Computed values

Within DFT (r2SCAN), magnesium scandium oxide (Mg2Sc2O5) [No. 55] is found to have a calculated band gap of 2.55 eV.